Compound  Case  Functional  Remark  Result
180° domain wall on the (10-10) plane in wurtzite ZnO  IDB*, zigzag orientation, biaxial strain ε = -1% in the plane normal to [0001]  DFT (PBEsol)  not checked against measurements  domain wall energy density 172.3 mJ/m²; barrier to domain-wall propagation by one step, whole wall moving together 264.2 mJ/m²; polarization jump across the domain wall 179.2 μC/cm2
180° domain wall on (100) in polar orthorhombic (Pca21) Hf0.5Zr0.5O2  with the tetragonal pattern reversed and the polar layers in register, cations ordered in planes that alternate along c, at -1% biaxial strain across the polar axis  r2SCAN meta-GGA  not checked against measurements  domain wall energy density 228.4 mJ/m²; DW motion barrier, whole wall one step, O crossing the cation plane 38.4 mJ/m²; ΔP across the domain wall (oxygen crossing the cation plane) 135.1 μC/cm2
the 180° domain wall on (11-20) in wurtzite Al0.250In0.750N  the armchair inversion boundary, one random arrangement of 240 sites  PBEsol on r2SCAN+rVV10 geometries  not checked against measurements  domain wall energy density 251 mJ/m²; average barrier to domain-wall displacement by one step with the wall constrained to stay planar 253 mJ/m²
180° domain wall on (010) in polar orthorhombic (Pca21) ZrO2  with the tetragonal pattern reversed and the polar layers shifted by half a cell, strained across the polar axis by +1.5% along a and 0% along b  HSE06 on r2SCAN+rVV10 geometries  not checked against measurements  domain wall energy density 261.5 mJ/m²; areal energy barrier for the whole domain wall to move by one step, oxygen not leaving its cation tetrahedron 493.7 mJ/m²
180° domain wall on the (31-40) plane in wurtzite GaN  IDB* structure, kink-kink separation 3.5 cells, kink-mediated wall motion using the existing kinks  HSE06 on r2SCAN+rVV10 geometries  not checked against measurements  domain wall energy density 345.9 mJ/m²; barrier to domain-wall propagation by one step, whole wall moving together 153.0 mJ/m²
180° domain wall on (010) in polar orthorhombic (Pca21) HfO2  with the tetragonal pattern reversed and the polar layers shifted by half a cell, at -2% biaxial strain across the polar axis  LDA on r2SCAN+rVV10 geometries  not checked against measurements  domain wall energy density 369.5 mJ/m²; areal energy barrier for the whole domain wall to move by one step, oxygen not leaving its cation tetrahedron 285.6 mJ/m²
180° domain wall on the (31-40) plane in wurtzite MgSe  IDB* structure, kink-kink separation 3.5 cells, kink-mediated wall motion using the existing kinks  HSE06 on r2SCAN+rVV10 geometries  not checked against measurements  domain wall energy density 77.7 mJ/m²; barrier to domain-wall propagation by one step, whole wall moving together 44.8 mJ/m²
180° domain wall on the (11-20) plane in wurtzite CuI  armchair-oriented inversion boundary  r2SCAN+rVV10  not checked against measurements; a lower form on the path isn't counted  domain wall energy density 17.6 mJ/m²; barrier to domain-wall propagation by one step, whole wall moving together 61.0 mJ/m²; depinning field for rigid motion of the whole domain wall at 0 K 26 MV/cm
the 180° domain wall on (21-30) in wurtzite BN  an IDB* with a kink every 2½ cells, whose step moves those kinks, at -2% biaxial strain across the polar axis  DFT (PBEsol)  not checked against measurements  domain wall energy density 1016.9 mJ/m²; barrier to domain-wall propagation by one step, whole wall moving together 650.9 mJ/m²; polarization jump across the domain wall 441.7 μC/cm2
180° domain wall on the (11-20) plane in wurtzite Al0.667Mg0.167Ti0.167N  armchair inversion domain wall, one random 240-site supercell  PBEsol on r2SCAN+rVV10 geometries  not checked against measurements  domain wall energy density 239 mJ/m²; average barrier to domain-wall displacement by one step with the wall constrained to stay planar 146 mJ/m²
180° DW parallel to (10-10) in R3c LiTaO3  180° X wall, ε_xx = ε_yy = -2%, z ∥ polar axis  r2SCAN meta-GGA  not checked against measurements  domain wall energy density 107.1 mJ/m²; barrier to domain-wall propagation by one step, whole wall moving together 21.6 mJ/m²; polarization jump across the domain wall 131.5 μC/cm2
180° domain wall on the (11-20) plane in wurtzite AlN  armchair domain wall between opposite polarities, +3% biaxial strain transverse to the polar axis  r2SCAN+rVV10  not checked against measurements  domain wall energy density 254.3 mJ/m²; barrier to domain-wall propagation by one step, whole wall moving together 221.6 mJ/m²; depinning field for rigid motion of the whole domain wall at 0 K 20 MV/cm; polarization jump across the domain wall 241.7 μC/cm2
the 180° domain wall on (100) in tetragonal Pb0.500Sr0.500TiO3  one random arrangement of 180 sites  LDA on r2SCAN+rVV10 geometries  not checked against measurements  domain wall energy density 56 mJ/m²
the 180° domain wall on (10-10) in R3c LiNbO3  the X wall, at +2% biaxial strain across the polar axis  LDA on r2SCAN+rVV10 geometries  not checked against measurements; the cell's two walls differ  domain wall energy density 124.9 mJ/m²; barrier to domain-wall propagation by one step, whole wall moving together 12.5 mJ/m²
the head-to-tail 90° domain wall on (101) in polar orthorhombic (Pca21) Hf0.75Zr0.25O2  a twin that exchanges a and c, by the operation (c,-b,a), cations ordered with one Zr in each 12-atom cell  r2SCAN+rVV10  not checked against measurements  domain wall energy density 641.6 mJ/m²; areal energy barrier for the whole domain wall to move by one step, oxygen not leaving its cation tetrahedron 71.5 mJ/m²; 0 K critical field E_c for uniform domain wall translation without oxygen leaving its cation tetrahedron 9.6 MV/cm; polarization step across the wall, oxygen staying in its cation tetrahedron 75.0 μC/cm2; normal expansion at the domain wall, δ_⊥ 3 pm
180° domain wall on the (10-10) plane in wurtzite InN  IDB* in the zigzag configuration  DFT (PBEsol)  not checked against measurements; one structure has almost no gap  domain wall energy density 205.2 mJ/m²; barrier to domain-wall propagation by one step, whole wall moving together 353.5 mJ/m²
the 180° domain wall on (21-30) in wurtzite CdSe  an IDB* with a kink every 2½ cells, whose step moves those kinks  DFT (PBEsol)  not checked against measurements  domain wall energy density 106 mJ/m²; barrier to domain-wall propagation by one step, whole wall moving together 64.8 mJ/m²; polarization jump across the domain wall 98.5 μC/cm2
180° domain wall on the (10-10) plane in wurtzite Ga0.917In0.083N  zigzag-type IDB*, one random solid-solution snapshot, N = 216 sites  HSE06 on r2SCAN+rVV10 geometries  not checked against measurements  domain wall energy density 288 mJ/m²; average barrier to domain-wall displacement by one step with the wall constrained to stay planar 568 mJ/m²
180° domain wall on the (10-10) plane in wurtzite Al0.833Sc0.083Ga0.083N  zigzag-type IDB*, one random solid-solution snapshot, N = 216 sites  r2SCAN+rVV10  not checked against measurements  domain wall energy density 240 mJ/m²; average barrier to domain-wall displacement by one step with the wall constrained to stay planar 524 mJ/m²
180° domain wall on (010) in polar orthorhombic (Pca21) Hf0.500Zr0.500O2  tetragonal mode changing sign across the wall, no offset between polar layers, locally Pbca, one random occupation of a 168-site cell  r2SCAN on r2SCAN+rVV10 geometries  not checked against measurements  domain wall energy density -18 mJ/m²; mean barrier for the wall to move one step, held flat (with oxygen staying in its cation tetrahedron) 566 mJ/m²
180° domain wall on the (31-40) plane in wurtzite CdS  IDB* structure, kink-kink separation 3.5 cells, kink-mediated wall motion using the existing kinks  r2SCAN meta-GGA  not checked against measurements  domain wall energy density 115.8 mJ/m²; barrier to domain-wall propagation by one step, whole wall moving together 45.2 mJ/m²; polarization jump across the domain wall 104.7 μC/cm2
180° domain wall on (010) in polar orthorhombic (Pca21) Zr0.821Ti0.179O2  tetragonal mode changing sign across the wall, no offset between polar layers, locally Pbca, one random occupation of a 168-site cell  r2SCAN on r2SCAN+rVV10 geometries  not checked against measurements  domain wall energy density 32 mJ/m²; mean barrier for the wall to move one step, held flat (with oxygen crossing the cation plane) 220 mJ/m²
the 180° domain wall on (21-30) in wurtzite ZnS  an IDB* with a kink every 2½ cells, whose step moves those kinks  HSE06 on r2SCAN+rVV10 geometries  not checked against measurements  domain wall energy density 157.2 mJ/m²; barrier to domain-wall propagation by one step, whole wall moving together 83.7 mJ/m²
180° domain wall on (010) in polar orthorhombic (Pca21) Hf0.375Zr0.625O2  tetragonal mode changing sign across the wall, no offset between polar layers, locally Pbca, one random occupation of a 168-site cell  LDA on r2SCAN+rVV10 geometries  not checked against measurements  domain wall energy density -30 mJ/m²; mean barrier for the wall to move one step, held flat (with oxygen staying in its cation tetrahedron) 541 mJ/m²